1. a-InGaZnO₄ at a low density of 4.75 g/cm³, Zn atom (bonded to 4 O at 1.92 to 2.07 Å), defect-free, quenched sample 4: LAK on r2SCAN geometries (remark: such values missed their lab check; a learned potential made the glass) ⁶⁷Zn quadrupolar coupling constant C_Q 33.6 MHz